DFT results

Calculations on ordered Zr0.25Ti0.75Si (space group Cm) (-1% uniaxial strain along [100]) with r²SCAN yield a longest Zr–X distance (X = first-shell neighbor) of 2.867 Å and a mean strain normal to the load axis of 0.259 %.

Calculations on Sb4SSe5 (space group C2/m) with r²SCAN (remark: doubtful) yield a volume of 29.4 Å³/atom.